Computed values

## monoclinic HfO2 (P21/c), Nb on Hf's site next to Zr on Hf's site, charge 0, spin 1/2, about C1 symmetry, nucleus: O with 1 Nb at 2.00 Å and 2 Hf at 2.07 to 2.13 Å, 2.0 Å from the atom with the most spin
DFT-HSE06 results
isotropic hyperfine parameter a for ¹⁷O: 4.03 MHz
anisotropic part b of the ¹⁷O hyperfine interaction (A∥ = a_iso + 2b): -3.78 MHz
N↑ − N↓ in the atom's Voronoi cell: 0.028 electrons
atomic s spin population ρ_s (PAW sphere): -0.001 electrons
site-projected net spin of p character (PAW sphere): 0.002 electrons

## alpha-aluminum(III) oxide (No. 167), Zn dopant on an Al site next to a Zn dopant on an Al site, charge 0, spin 1, about Ci symmetry, nucleus: O with 3 Al at 1.83 to 1.94 Å and 1 Zn at 1.93 Å, 2.82 Å from the atom with the most spin, mean of 2 alike
DFT-HSE06 results
remark: HSE06, which gave the structure, may spread the hole too far
isotropic hyperfine parameter a for ¹⁷O: -5.14 MHz
anisotropic part b of the ¹⁷O hyperfine interaction (A∥ = a_iso + 2b): -6.40 MHz
¹⁷O C_Q: 3.04 MHz
quadrupole asymmetry parameter: 0.74
N↑ − N↓ in the atom's Voronoi cell: 0.071 electrons
atomic s spin population ρ_s (PAW sphere): 0.002 electrons

## ordered Hf0.5Zr0.5O2 (No. 7), Sc dopant on a Hf site next to an Y dopant on a Zr site, polar orthorhombic phase, Hf and Zr in alternate (001) planes, charge -1, spin 1/2, about C1 symmetry, nucleus: O with 2 Hf at 2.04 to 2.24 Å and 1 Zr at 2.18 Å, 2.45 Å from the atom with the most spin
r2SCAN on HSE06 geometries results
remark: this charge is never the stable one; in a test radical the isotropic part was over 25% off the all-electron value
isotropic hyperfine parameter a for ¹⁷O: -34.6 MHz
anisotropic part b of the ¹⁷O hyperfine interaction (A∥ = a_iso + 2b): -30.2 MHz

## cubic yttrium sesquioxide, Zn dopant on an Y site, charge +1, spin 1, on the Y site with 6 O at a mean 2.28 Å, about C2 symmetry, nucleus: O with 1 Zn at 2.00 Å and 3 Y at 2.29 to 2.33 Å, 3.02 Å from the atom with the most spin, mean of 2 alike
DD-PBE0 on HSE06 geometries results
remark: a lower, rearranged state exists
isotropic hyperfine parameter a for ¹⁷O: -1.49 MHz
anisotropic part b of the ¹⁷O hyperfine interaction (A∥ = a_iso + 2b): -2.24 MHz
¹⁷O C_Q: -2.75 MHz
N↑ − N↓ in the atom's Voronoi cell: 0.025 electrons

## α-quartz silicon(IV) oxide, B dopant on a Si site next to a K interstitial, charge +1, spin 1/2, about C1 symmetry, nucleus: O with 1 Si at 1.65 Å and 1 K at 2.44 Å, with the most spin
DFT-HSE06 results
isotropic hyperfine parameter a for ¹⁷O: -39.9 MHz
anisotropic part b of the ¹⁷O hyperfine interaction (A∥ = a_iso + 2b): -133 MHz
¹⁷O C_Q: -15.6 MHz
quadrupole asymmetry parameter: 0.44
N↑ − N↓ in the atom's Voronoi cell: 0.907 electrons
atomic s spin population ρ_s (PAW sphere): 0.012 electrons

## monoclinic ZrO2 (P21/c), Sc on Zr's site next to interstitial H, charge -1, spin 1/2, about C1 symmetry, nucleus: O with 4 Zr at 2.16 to 2.28 Å, 3.98 Å from the atom with the most spin
DD-PBE0 on HSE06 geometries results
remark: this charge is never the stable one
isotropic hyperfine parameter a for ¹⁷O: -0.80 MHz
anisotropic part b of the ¹⁷O hyperfine interaction (A∥ = a_iso + 2b): -2.78 MHz
N↑ − N↓ in the atom's Voronoi cell: 0.023 electrons

## monoclinic gallium sesquioxide, Pt dopant on a Ga site, charge 0, spin 1/2, on the Ga site with 6 O at a mean 2.00 Å, about C1 symmetry, nucleus: O with 2 Ga at 1.84 to 1.95 Å and 1 Pt at 2.02 Å, 2.02 Å from the atom with the most spin
PBEsol on HSE06 geometries results
isotropic hyperfine parameter a for ¹⁷O: -11.0 MHz
anisotropic part b of the ¹⁷O hyperfine interaction (A∥ = a_iso + 2b): -3.14 MHz
¹⁷O C_Q: 6.86 MHz
N↑ − N↓ in the atom's Voronoi cell: 0.018 electrons

## cubic diindium trioxide, Mg dopant on an In site next to a Sn dopant on an In site, charge +1, spin 1/2, on the In site with 6 O at a mean 2.18 Å and the In site with 6 O at a mean 2.19 Å, about C1 symmetry, nucleus: O with 1 Mg at 2.09 Å and 2 In at 2.29 Å, with the most spin
DD-PBE0 on HSE06 geometries results
isotropic hyperfine parameter a for ¹⁷O: -46.5 MHz
anisotropic part b of the ¹⁷O hyperfine interaction (A∥ = a_iso + 2b): -113 MHz
¹⁷O C_Q: -12.9 MHz
N↑ − N↓ in the atom's Voronoi cell: 0.754 electrons